Computed values

We ran MS-PBEl on beta-molybdenum digermanide in I4/mmm (uniaxial strain ε = -3.6% along [100]) and found that its mean density of states in a window of roughly ±0.2 eV centred on E_F is 0.238 states/eV per atom, its average Fermi velocity is 4.094 10⁵ m/s, its E_strain is 17.58 meV/atom and its uniaxial stress σ (positive in tension) is -10.26 GPa.
We ran vdW-DF-C09 on Cu1 Ni2 Pt3 in P4/mmm and found that its mean density of states in a window of roughly ±0.2 eV centred on E_F is 1.403 states/eV per atom, its spin polarisation near the Fermi level is -28.70 % and its maximum atom-resolved spin moment is 0.564 μ_B.
When Ni1 Ru1 Sc1 Sn1 in F-43m is calculated with r2SCAN, the mean density of states in a window of roughly ±0.2 eV centred on E_F is 0.750 states/eV per atom, the average Fermi velocity is 3.617 10⁵ m/s, the directionally averaged bare plasma frequency is 4.552 eV and the ρ_0λ averaged over transport directions is 9.645 10⁻¹⁶ Ω m².
When Hf1 Zn3 in P6_3/mmc is calculated with vdW-DF-cx, the mean density of states in a window of roughly ±0.2 eV centred on E_F is 0.411 states/eV per atom.
We ran HSE06 on La3 Mg2 Zn1 in Cmmm and found that its mean density of states in a window of roughly ±0.2 eV centred on E_F is 0.893 states/eV per atom.
We ran r2SCAN on Ti1 W3 in Immm and found that its mean density of states in a window of roughly ±0.2 eV centred on E_F is 0.720 states/eV per atom and its average Fermi velocity is 4.495 10⁵ m/s.
We ran r2SCAN on C4 Hf2 Ta1 V1 in I4/mmm (same cell size and shape as Hf2TaNbC4) and found that its mean density of states in a window of roughly ±0.2 eV centred on E_F is 0.412 states/eV per atom.
We ran SCAN on B8 aluminum arsenide (+2.4% biaxial (0001) strain at constant perpendicular cell length) and found that its mean density of states in a window of roughly ±0.2 eV centred on E_F is 0.143 states/eV per atom, its E_strain is 13.12 meV/atom and its mean in-plane normal stress in the tension-positive convention is 4.755 GPa.
When Al2 Ga1 Ge2 Ru1 Sc3 in Amm2 is calculated with PBEsol, the mean density of states in a window of roughly ±0.2 eV centred on E_F is 0.279 states/eV per atom, the G_VRH is 74.25 GPa, the VRH Young's modulus is 182.3 GPa, the Poisson's ratio (Voigt–Reuss–Hill average) is 0.228, the v_L (polycrystal) is 6.207 km s⁻¹ and the transverse wave speed c_T in a polycrystalline solid is 3.687 km s⁻¹.
When C1 Hf3 N3 Ta1 in Pm-3m is calculated with HSE12s, the mean density of states in a window of roughly ±0.2 eV centred on E_F is 0.263 states/eV per atom.
We ran HSE03 on Au1 Mo1 in Pmmn and found that its mean density of states in a window of roughly ±0.2 eV centred on E_F is 0.534 states/eV per atom and its average Fermi velocity is 5.143 10⁵ m/s.
We ran PBEsol on As1 La2 S1 in P4/mmm and found that its mean density of states in a window of roughly ±0.2 eV centred on E_F is 0.391 states/eV per atom, its average Fermi velocity is 6.409 10⁵ m/s, its G_VRH is 44.64 GPa, its VRH Young's modulus is 112.9 GPa, its elastic stiffness coefficient c11 is 135.1 GPa and its elastic stiffness coefficient c12 is 79.97 GPa.
When VRe in Pm-3m is calculated with LAK, the mean density of states in a window of roughly ±0.2 eV centred on E_F is 0.394 states/eV per atom, the average Fermi velocity is 4.977 10⁵ m/s, the directionally averaged bare plasma frequency is 4.676 eV and the ρ_0λ averaged over transport directions is 12.97 10⁻¹⁶ Ω m².
When Sn2Te in P63/mmc is calculated with r2SCAN+SOC, the mean density of states in a window of roughly ±0.2 eV centred on E_F is 0.427 states/eV per atom.
We ran OFR2 on D022 NbNi3 and found that its mean density of states in a window of roughly ±0.2 eV centred on E_F is 0.415 states/eV per atom and its average Fermi velocity is 4.033 10⁵ m/s.
We ran HISS on In1 Mg2 Sr1 in F-43m (remark: doubtful) and found that its mean density of states in a window of roughly ±0.2 eV centred on E_F is 0.383 states/eV per atom and its average Fermi velocity is 7.806 10⁵ m/s.
We ran HSE06 on TaNb3 in Cmcm and found that its mean density of states in a window of roughly ±0.2 eV centred on E_F is 1.101 states/eV per atom.
We ran HSE06 on C5 Si3 W2 in P3m1 and found that its mean density of states in a window of roughly ±0.2 eV centred on E_F is 0.268 states/eV per atom.
When Hg3 Mg1 O4 in I4/mmm is calculated with PBEsol, the mean density of states in a window of roughly ±0.2 eV centred on E_F is 0.104 states/eV per atom, the G_VRH is 28.44 GPa, the VRH Young's modulus is 79.27 GPa, the elastic stiffness coefficient c11 is 192.7 GPa, the elastic stiffness coefficient c12 is 151.3 GPa and the elastic stiffness coefficient c13 is 99.29 GPa.
When C1 Se2 Ta1 W1 in P3m1 is calculated with r2SCAN+D3(BJ), the mean density of states in a window of roughly ±0.2 eV centred on E_F is 0.369 states/eV per atom.
We ran HSE06 on Al1 Ba1 Cu2 in R-3m and found that its mean density of states in a window of roughly ±0.2 eV centred on E_F is 0.456 states/eV per atom and its average Fermi velocity is 6.605 10⁵ m/s.
We ran HSE06 on CdY3C in Pm-3m (on the lattice of MgY3C) and found that its mean density of states in a window of roughly ±0.2 eV centred on E_F is 1.058 states/eV per atom.
When ScHfMo4 in F-43m (at 10 GPa) is calculated with r2SCAN, the mean density of states in a window of roughly ±0.2 eV centred on E_F is 0.679 states/eV per atom.
We ran HISS on N3 Ta4 in I4/mmm and found that its mean density of states in a window of roughly ±0.2 eV centred on E_F is 0.200 states/eV per atom.